First-principles data

r²SCAN gives Ni2Cr (space group Cmcm, no. 63) (remark: without LO-TO splitting) a top optical phonon of 318 cm⁻¹.
PBEsol gives ZrPd2 (space group Fddd) (remark: without LO-TO splitting) a top optical phonon of 209 cm⁻¹.